Formula, Symmetry, Case, Functional, Remark, Result, experimental value
Ge3Si8Sn, "P3m1, No. 156", -2.4% biaxial strain in the (0001) plane, PBEsol, -, cell volume per atom 21.0 Å3/atom, -
HgS2Zn, "P63mc, No. 186", +0.8% uniaxial strain along [11-20], Stillinger-Weber (force field), -, cell volume per atom 22.4 Å3/atom, -
SnSi5C6, Cm, +1.5% uniaxial strain along [001], GFN1-xTB (tight binding), -, me* 0.72 mₑ, -
AlGa2Sb3, "I-4m2, No. 119", -, PET-MAD-S 1.6 (machine-learned potential), -, bulk modulus K 50 GPa, -
GaInSc2Se6, "R3, No. 146", +2% biaxial strain in the (0001) plane, PBEsol, -, lattice parameter along the a axis 6.852 Å; c lattice constant 17.70 Å; ρ 5.180 g/cm^3; average distance from each atom to its closest neighbor 2.640 Å; shortest Se–X distance (X in the first shell) 2.613 Å; longest Se bond length in the first coordination shell 2.833 Å, -
Al2S3, "R-3c, No. 167", -3% biaxial strain in the (0001) plane, revPBE, -, calculated bandgap 2.31 eV, "unstrained Al2S3 (α, P61): band gap = 4.1 eV (300 K)"
RuCo2PtSi8, P2/m, -, revTPSS, -, electronic density of states near the Fermi level (within about 0.4 eV) 0.342 states/eV per atom, -
TaVSe5, I4mm, -, HSE06, -, highest spin magnetic moment among all atomic sites 1.370 μB, -
As2CdSi, "R3m, No. 160", -2.4% biaxial strain in the (0001) plane, PBEsol, -, relative change in the (0001) interplanar spacing 1.756 %, -
Fe, I4/mmm, +6.75% shear strain between [100] and [001], SCAN, -, electronic density of states near the Fermi level (within about 0.4 eV) 1.046 states/eV per atom; highest spin magnetic moment among all atomic sites 2.183 μB, "unstrained Fe (fcc, Fm-3m): ordered moment = 0.7 μB (for Fe, metastable fcc phase)"
AuBi2, "Fm-3m, No. 225", -, PBE, -, bulk modulus K 65 GPa, -
CuLaO3Rb, "Imm2, No. 44", at 8 GPa, PBE, -, electronic density of states near the Fermi level (within about 0.2 eV) 0.145 states/eV per atom, -
C2InNb, "P63mc, No. 186", -, PBE, doubtful, ρ 6.151 g/cm^3; average distance from the In site to its 4 nearest neighbors 2.250 Å, -
GeO6Pb2Zr, "Amm2, No. 38", -, SevenNet-l3i5 (machine-learned potential), -, shear modulus (VRH average) 24.21 GPa; isotropic Young's modulus in the Voigt–Reuss–Hill (VRH) scheme 65.81 GPa; Poisson's ratio νH in the Hill approximation 0.359; longitudinal wave velocity of the polycrystalline aggregate 3.773 km s⁻¹; polycrystalline transverse sound velocity 1.768 km s⁻¹; θD from elastic constants 243.2 K, -
NbSe8Ta2W, "P2/m, No. 10", -, PET-MAD-S 1.6 (machine-learned potential), -, cell volume per atom 22.1 Å3/atom, -
TiCo2Bi, Fm-3m, -, PBE, without LO-TO splitting, ω_max(Γ) 172 cm⁻¹, -